Computed values

When Cs2Cd3Te4 (space group P42/nnm, no. 134) is calculated with HISS, the theoretical HISS band gap is 2.34 eV and the theoretical HISS minimum direct gap minus fundamental gap is 0.00 eV. Experiment gives Cs2Cd3Te4 (phase not stated) a band gap of 2.45 eV.
When Ba3Ho4O9 (space group R3, no. 146) is calculated with HISS (remark: 4f levels left out), the theoretical HISS band gap is 5.78 eV and the theoretical HISS minimum direct gap minus fundamental gap is 0.00 eV.
We ran HISS on LiPbBr3 (space group R3c, no. 161) and found that its theoretical HISS band gap is 4.60 eV and its theoretical HISS minimum direct gap minus fundamental gap is 0.17 eV.
When Th3Ni3Sb4 (space group I-43d, no. 220) is calculated with HISS, the theoretical HISS band gap is 1.10 eV and the theoretical HISS minimum direct gap minus fundamental gap is 0.16 eV.
We ran HISS on AcCuNb2O7 (space group P4/mmm, no. 123) and found that its theoretical HISS band gap is 2.15 eV and its theoretical HISS minimum direct gap minus fundamental gap is 0.96 eV.
We ran HISS on USb2O6 (space group C2/m) and found that its theoretical HISS band gap is 3.31 eV and its theoretical HISS minimum direct gap minus fundamental gap is 0.00 eV.